{"compound": "a bilayer of BiTeBr (Te-Bi-Br from the bottom) sliding from AbC AbC to AbC BcA stacking", "system": "sites lettered from the bottom, anions in capitals", "method": "r2SCAN+rVV10", "lattice constant (fixed at the lone layer's) [Å]": 4.276}